Calculated properties

r²SCAN gives a (001)-oriented surface of AsCu5Pt6 [Immm] (11.8 Å thick film) an E_vac − EF of 5.12 eV. PBEsol predicts that Ru substituting for Ga in chalcopyrite CuGaSe2 [I-42d] (sublattice concentration 1/8) has a substitutional energy of 2.50 eV. HSEsol predicts that BrCsI2K2 [Cmmm] (remark: doubtful) has a hole conductivity effective mass (directional harmonic mean) of 1.023 m_0. optB88-vdW gives Mo substituting for Nb (site 3 of 5) in Nb14SnV [P4/mmm] (sublattice concentration 1/28) (remark: doubtful: it includes the strain energy of another functional's geometry) a substitutional energy of -0.09 eV. PET-OMat-S (machine-learned potential) gives BaFe2O6Sr2 [I4/mmm] (remark: not the ground state) a softest optical mode frequency at q = 0 (negative if unstable) of 78.32 cm-1. r²SCAN predicts that FeHf6Te2 [P31m] has a N(E) within ~0.4 eV of EF of 0.645 states/eV per atom. HSE12 gives Ag substituting for Au in AuMgPtSc [F-43m] (sublattice concentration 1/16) a N(E) within ~0.4 eV of EF of 0.388 states/eV per atom. r²SCAN predicts that a neutral Fe-on-Si antisite in BFe6Si2 [P31m] (27-atom cell, μi = μi(pure element)) has an E_f of 1.57 eV. r²SCAN predicts that a (100) film of Sc2Se (about 7 Å thick, with Ag for the outermost Sc) has a N(E) within ~0.2 eV of EF of 0.503 states/eV per atom. HSE06 predicts that a (11-20)-oriented surface of AsIn4P3 [R3m] (6.3 Å thick film) has an ionisation energy of 5.53 eV. HSE06 predicts that a (001)-oriented surface of Al6AuPd5 [P2/m] (13.0 Å thick film) has an E_vac − EF of 4.86 eV. PBEsol gives a (311)-oriented surface of L12 Au3Cu (3.6 Å thick film) (remark: doubtful) a N(E) within ~0.2 eV of EF of 0.282 states/eV per atom. r2SCAN+rVV10 predicts that CrMoNa2O4 [P2/m] has a N(E) within ~0.4 eV of EF of 0.088 states/eV per atom, a spin polarization P close to the Fermi level of -29.83 % and a largest single-site spin moment (m_max) of 2.652 Bohr magnetons. vdW-DF3-opt2 predicts that a (001)-oriented surface of Mg3N3W [Cmcm] (11.1 Å thick film) has an E_vac − EF of 3.58 eV. OFR2 gives Co6FeHf2 [C2/m] a magnetization M of 1.03 μB/atom. PBEsol gives a (10-11)-oriented surface of NTi2 [P-31m] (9.7 Å thick film) a N(E) within ~0.2 eV of EF of 0.936 states/eV per atom. HSE06 predicts that Lu substituting for Y in PtSiY [Pnma] (sublattice concentration 1/8) has a substitutional energy of 0.10 eV. PBEsol gives a neutral N interstitial in Mg14SiSb [P-6m2] (32-atom cell, from the pure elements) an E_f of -1.66 eV. rVV10 gives SiSe2 [P-4m2] a computed electronic band gap of 0.57 eV. When SiSe2 (phase not stated) is measured, the band gap is 2.4 eV. rMS-RPBEl predicts that Nb substituting for Hf in Hf2S [P6_3/mmc] (sublattice concentration 1/16) (remark: doubtful: it includes the strain energy of another functional's geometry) has a substitutional energy of 0.96 eV. r²SCAN predicts that the (001) surface of YScN2 [I41/amd] (7.0 Å film) has a surface energy per unit area of 1.18 J m⁻². HSE06 predicts that Hg2SiTe4 [I-42m] has a CBM effective mass of 0.13 m_0. optPBE-vdW predicts that Mg2Pb3S4Se [R-3m] has a CBM effective mass of 0.33 m_0. HSE06 predicts that the neutral N self-interstitial in GaN8Sc6Y [Pmm2] (32-atom supercell) has a computed largest energy gap near the Fermi level of 0.506 eV and a computed gap between the highest occupied and lowest unoccupied levels of 0.000 eV. HSE06 predicts that Ni substituting for Cr in C6CrNb2Ta3 [P3m1] (sublattice concentration 1/4) (remark: doubtful: the cell isn't fully relaxed) has a N(E) within ~0.4 eV of EF of 0.226 states/eV per atom, a spin polarization P close to the Fermi level of -8.21 %, a M_tot per cell of 9.235 Bohr magnetons and a largest single-site spin moment (m_max) of 2.472 Bohr magnetons. r2SCAN+SOC predicts that a (100)-oriented surface of Ga2MgPtSr [Imm2] (4.4 Å thick film) has an E_vac − EF of 2.79 eV. HSE06 gives a (101)-oriented surface of Bi2LaPd [P4/nmm] (8.4 Å thick film) a N(E) within ~0.2 eV of EF of 0.472 states/eV per atom. vdW-DF gives a (110)-oriented surface of B2Ni3Pd [Fmm2] (5.6 Å thick film) (remark: doubtful: the cells may differ in a second way, such as a distortion that only some of them made, so their differences needn't come from the stated change) a N(E) within ~0.2 eV of EF of 0.667 states/eV per atom. rVV10 predicts that a neutral Mo monovacancy (next to 5 Se and 1 Te) in Mo3Se7TaTe [Cm] (24-atom supercell) (remark: doubtful: it relaxed to a cell whose proportions differ from the given one's by over 8%) has a N(E) within ~0.4 eV of EF of 0.506 states/eV per atom. HSE06+D3 predicts that a sheet of As2O3 [P21] (1 layer) has an electron affinity (EA) of 1.78 eV. HSE06 gives the (010) surface of K2N2F [C2/m] (5.7 Å film) a computed electronic band gap of 0.00 eV. r2SCAN+D3(BJ) predicts that CuO3Ti [P-1] has a largest single-site spin moment (m_max) of 0.662 Bohr magnetons.